gas-phase dissociative electron attachment e⁻ + C5F12 → n-C3F7 + C2F5⁻, parent molecule: perfluoropentane by r²SCAN-D4//ωB97X-D3(BJ) (remark: not checked against measurements) -> thermochemical threshold energy at 0 K 1.68 eV
C dangling bond back-bonded to three Si atoms near the interface of SiO2 on the polar faces of 4H-SiC (model 4), 0.8 Å into the 4H-SiC from interface 2, the C face, (000-1), of 4H-SiC against SiO2, total charge 0, reaction: C• + H2 → C-H + H by HISS + transition-state theory with a kT/h prefactor (remark: one path at one site in one model; the same calculation in HSE06 missed its lab check) -> log10 of the zero-point-corrected forward rate per second (at 125 °C) 8.2, log10 of the zero-point-corrected forward rate per second (at 400 °C) 10.4, log10 of the zero-point-corrected reverse rate per second (at 125 °C) 8.1, log10 of the zero-point-corrected reverse rate per second (at 400 °C) 10.3